Simulation summary

## orthorhombic Au3LaNi2 (Imm2)
r²SCAN results
plasma frequency: 2.03 eV
rms Fermi velocity: 3.36 ×10⁵ m/s
resistivity times mean free path: 42.5 ×10⁻¹⁶ Ω m²
lowest plasma frequency: 1.79 eV
highest plasma frequency: 2.18 eV
resistivity times mean free path along best axis: 37.6 ×10⁻¹⁶ Ω m²